formula; space group; theory; remark; energy of mixing from Zn5S3Te2 and Cd5S3Te2 in the C2 structure [meV/atom]
Cd3S3Te2Zn2; C2, no. 5; HSE06 hybrid DFT; doubtful: it includes the strain energy of another functional's geometry; 9.411